Calculated properties

transition-state theory on optB88-vdW//r2SCAN+rVV10 gives MoO2Cl2 adsorbed on a full inhibitor layer of trimethoxy(phenyl)silane (bound by SiPh(OMe)3 + H* → SiC8H11O2* + CH4O; 2.1 per nm²), less one molecule per cell, on a-SiO₂ slab with 4.1 surface OH per nm² (supercell area of 1.45 nm²) (remark: not checked against measurements; one patch of a glass that a learned potential made; the reference layer relaxed to a lower form; the slab has a lower form; with estimated vibrations) an Arrhenius desorption activation energy of the intact molecule at 400 °C of 1.05 eV, a log10 of the molecular desorption rate constant in s⁻¹ at 250 °C of 7.5, a log10 of the molecular desorption rate constant in s⁻¹ at 400 °C of 9.8 and a log10 of the molecular desorption rate constant in s⁻¹ at 550 °C of 11.2.